Simulation summary

| Crystal | Space group | System | Functional | Remark | Result |
|---|---|---|---|---|---|
| μ-Nb6Co7 | - | +3% (0001) biaxial strain, out-of-plane dimension fixed | DFT (PBEsol) | doubtful | energy relative to the unstrained cell 35.19 meV/atom |
| ZnCdSn2O6 | R3 | under uniaxial strain of +3.6% in the [0001] direction, other dimensions fixed | PET-MAD-S 1.6+D3(BJ) (machine-learned potential) | - | energy relative to the unstrained cell 9.049 meV/atom; uniaxial stress, positive in tension 6.436 GPa |
| Zr2Sn2SSe7 | - | two-dimensional crystal, in-plane uniaxial ε = +2.4%, ⊥ shortest lattice translation | PET-MAD-S 1.6 (machine-learned potential) | - | energy relative to the unstrained cell 3.765 meV/atom; uniaxial stress, positive in tension 1.208 N/m |
| HfSSe | P3m1 | +0.5% isotropic strain within the (0001) plane | MACE-MPA-0+D3(BJ) (machine-learned potential) | - | energy relative to the unstrained cell 0.536 meV/atom; mean in-plane stress, positive in tension 0.745 GPa |
| Mg2SnGeO6 | Cm | -0.5% isotropic strain within the (100) plane | PET-OMat-S (machine-learned potential) | - | energy relative to the unstrained cell 0.353 meV/atom; mean in-plane stress, positive in tension -0.966 GPa |
| MgAl | R-3m | under uniaxial strain of +1.5% in the [1-100] direction, other dimensions fixed | PET-OMat-S (machine-learned potential) | - | energy relative to the unstrained cell 1.124 meV/atom; uniaxial stress, positive in tension 1.275 GPa |
| K2NiO2 | I4/mmm | -3% isotropic strain within the (001) plane | PET-OMat-S (machine-learned potential) | - | energy relative to the unstrained cell 6.196 meV/atom; mean in-plane stress, positive in tension -1.707 GPa |
| Pb3CdSeTe3 | Pmmm | uniaxial strain ε = -2.4% along [010] | PET-OMat-S (machine-learned potential) | - | energy relative to the unstrained cell 5.428 meV/atom; uniaxial stress, positive in tension -2.361 GPa |
| SnCdTe2 | R3m | [1-100]–[11-20] shear strain: +3% | PET-OMat-S+D3(BJ) (machine-learned potential) | - | energy relative to the unstrained cell 0.931 meV/atom; shear stress 0.282 GPa |
| Mg2HfGeO6 | R3 | +2.25% biaxial strain in the (0001) plane | DFT (PBE) | doubtful | energy relative to the unstrained cell 12.26 meV/atom |
| CaAgGe | P-62m | +1% isotropic strain within the (0001) plane | SevenNet-l3i5 (machine-learned potential) | - | energy relative to the unstrained cell 0.789 meV/atom; mean in-plane stress, positive in tension 0.561 GPa |
| clinoenstatite (magnesium metasilicate) | - | uniaxial strain ε = +1.2% along [100] | rigid-ion Morse (force field) | - | energy relative to the unstrained cell 0.811 meV/atom; uniaxial stress, positive in tension 2.051 GPa |
| titanium orthosilicate (TiSiO4) | P2 | -3% isotropic strain within the (100) plane | MACE-MPA-0 (machine-learned potential) | - | energy relative to the unstrained cell 4.856 meV/atom; mean in-plane stress, positive in tension -1.720 GPa |
| PbCd3Se2Te2 | Pm | -2.4% (010) biaxial strain, out-of-plane dimension fixed | DFT (PBE) | - | energy relative to the unstrained cell 8.943 meV/atom; mean in-plane stress, positive in tension -1.559 GPa |
| titanium diselenide (TiSe2) | - | two-dimensional crystal, +2% in-plane biaxial strain | DFT (r2SCAN) | - | energy relative to the unstrained cell 5.583 meV/atom; mean in-plane stress, positive in tension 1.598 N/m |
| Ta3VO10 | Pm | -1.5% isotropic strain within the (100) plane | DFT (r2SCAN) | - | energy relative to the unstrained cell 8.385 meV/atom; mean in-plane stress, positive in tension -6.688 GPa |